TASK on r2SCAN+rVV10 geometries predicts that Ta-doped 2H-MoSe2 (P63/mmc, 12.5% of Mo sites substituted, 2.0×10²¹ cm⁻³) (bulk layered crystal, periodic array of neutral dopants, at the undoped r2SCAN+rVV10 lattice, no spin-orbit coupling) (remark: the same calculation in HSE06 missed its lab check) has a rigid-band optical effective mass of the undoped host along the c axis at the same hole density of 1.59 mₑ and a rigid-band in-plane (⊥ c) optical effective mass of the undoped host at the same hole density of 0.857 mₑ.
r2SCAN gives Si3Ge (P-4m2) with P on 2.08% of the Ge sites (2.5×10²⁰ cm⁻³) (ordered alloy, periodic array of neutral dopants, at the undoped r2SCAN lattice, no spin-orbit coupling) (remark: the same calculation in HSE06 missed its lab check) a cc component of the optical mass tensor for undoped host bands rigidly filled to the same electron density of 0.328 mₑ and an optical effective mass normal to c of the undoped host at the same electron density in the rigid-band approximation of 0.521 mₑ.